Calculations on TiWC2 in R-3m with r2SCAN yield a basal-plane resistivity scaling figure of merit (ρ0λ) of 9.102 10⁻¹⁶ Ω m² and a product of resistivity and electron mean free path along the c direction of 13.78 10⁻¹⁶ Ω m².
Calculations on Al2ZnTi in I4/mmm with BEEF-vdW yield a basal-plane resistivity scaling figure of merit (ρ0λ) of 9.644 10⁻¹⁶ Ω m² and a product of resistivity and electron mean free path along the c direction of 9.381 10⁻¹⁶ Ω m².
With PBEsol, we obtain for Ru4RhAl in P-6m2 a basal-plane resistivity scaling figure of merit (ρ0λ) of 5.196 10⁻¹⁶ Ω m², a product of resistivity and electron mean free path along the c direction of 17.71 10⁻¹⁶ Ω m², a Voigt-Reuss-Hill Poisson ratio ν_VRH of 0.277, a vL (polycrystal) of 6.639 km s⁻¹, an aggregate shear-wave velocity VS of 3.685 km s⁻¹ and a Debye characteristic temperature from elastic data of 513.8 K.
Calculations on Zn3Pt2Rh in P4/mmm with PBEsol yield a basal-plane resistivity scaling figure of merit (ρ0λ) of 15.13 10⁻¹⁶ Ω m², a product of resistivity and electron mean free path along the c direction of 22.02 10⁻¹⁶ Ω m² and a Voigt-Reuss-Hill Poisson ratio ν_VRH of 0.381.
With r2SCAN, we obtain for Zn3Cu in I4/mmm a basal-plane resistivity scaling figure of merit (ρ0λ) of 8.672 10⁻¹⁶ Ω m² and a product of resistivity and electron mean free path along the c direction of 9.035 10⁻¹⁶ Ω m².
With PBEsol, we obtain for SrZnPdGe2 in I-4m2 a basal-plane resistivity scaling figure of merit (ρ0λ) of 16.52 10⁻¹⁶ Ω m², a product of resistivity and electron mean free path along the c direction of 11.89 10⁻¹⁶ Ω m², a Voigt-Reuss-Hill Poisson ratio ν_VRH of 0.299, a vL (polycrystal) of 4.301 km s⁻¹, an aggregate shear-wave velocity VS of 2.303 km s⁻¹ and a Debye characteristic temperature from elastic data of 285.4 K.
With PBEsol, we obtain for Zn3Cu2Rh in P4/mmm a basal-plane resistivity scaling figure of merit (ρ0λ) of 9.682 10⁻¹⁶ Ω m², a product of resistivity and electron mean free path along the c direction of 10.37 10⁻¹⁶ Ω m², a Voigt-Reuss-Hill Poisson ratio ν_VRH of 0.348, a vL (polycrystal) of 4.855 km s⁻¹, an aggregate shear-wave velocity VS of 2.345 km s⁻¹ and a Debye characteristic temperature from elastic data of 337.1 K.
Calculations on NiAl2 in P-3m1 with r2SCAN yield a basal-plane resistivity scaling figure of merit (ρ0λ) of 10.11 10⁻¹⁶ Ω m² and a product of resistivity and electron mean free path along the c direction of 9.037 10⁻¹⁶ Ω m².
With SG4, we obtain for TaSrN2 in R-3m a basal-plane resistivity scaling figure of merit (ρ0λ) of 10.39 10⁻¹⁶ Ω m² and a product of resistivity and electron mean free path along the c direction of 16.39 10⁻¹⁶ Ω m².
Calculations on Ca2RhAgN in P4/mmm with PBEsol yield a basal-plane resistivity scaling figure of merit (ρ0λ) of 35.94 10⁻¹⁶ Ω m², a product of resistivity and electron mean free path along the c direction of 6.764 10⁻¹⁶ Ω m², a Voigt-Reuss-Hill Poisson ratio ν_VRH of 0.274, a vL (polycrystal) of 5.118 km s⁻¹, an aggregate shear-wave velocity VS of 2.855 km s⁻¹ and a Debye characteristic temperature from elastic data of 356.9 K.
Calculations on NiPtZnTa in I-4m2 with r2SCAN yield a basal-plane resistivity scaling figure of merit (ρ0λ) of 10.53 10⁻¹⁶ Ω m² and a product of resistivity and electron mean free path along the c direction of 52.12 10⁻¹⁶ Ω m².
Calculations on MoZr4 in I4/m with PBEsol yield a basal-plane resistivity scaling figure of merit (ρ0λ) of 9.892 10⁻¹⁶ Ω m², a product of resistivity and electron mean free path along the c direction of 7.485 10⁻¹⁶ Ω m², a Voigt-Reuss-Hill Poisson ratio ν_VRH of 0.333, a vL (polycrystal) of 4.608 km s⁻¹, an aggregate shear-wave velocity VS of 2.308 km s⁻¹ and a Debye characteristic temperature from elastic data of 281.2 K.
With PBEsol, we obtain for Mo in Im-3m (-1.5% uniaxial strain along [001]) a basal-plane resistivity scaling figure of merit (ρ0λ) of 5.872 10⁻¹⁶ Ω m², a product of resistivity and electron mean free path along the c direction of 5.709 10⁻¹⁶ Ω m², a strain energy of 4.950 meV per atom and a uniaxial stress (+ tensile, − compressive) of -6.670 GPa.
Calculations on Sc2S in P-3m1 with r2SCAN yield a basal-plane resistivity scaling figure of merit (ρ0λ) of 16.37 10⁻¹⁶ Ω m² and a product of resistivity and electron mean free path along the c direction of 15.12 10⁻¹⁶ Ω m².
Calculations on Ta2VMo3 in P4/mmm with PBEsol yield a basal-plane resistivity scaling figure of merit (ρ0λ) of 6.431 10⁻¹⁶ Ω m², a product of resistivity and electron mean free path along the c direction of 7.435 10⁻¹⁶ Ω m², a Voigt-Reuss-Hill Poisson ratio ν_VRH of 0.358, a vL (polycrystal) of 5.276 km s⁻¹, an aggregate shear-wave velocity VS of 2.481 km s⁻¹ and a Debye characteristic temperature from elastic data of 332.9 K.
Calculations on Nb (columbium) ((001) biaxial strain, ε = +2%) with r2SCAN yield a basal-plane resistivity scaling figure of merit (ρ0λ) of 4.129 10⁻¹⁶ Ω m², a product of resistivity and electron mean free path along the c direction of 3.866 10⁻¹⁶ Ω m², a strain energy of 9.502 meV per atom and a ⟨σ∥⟩ (tension positive) of 3.656 GPa.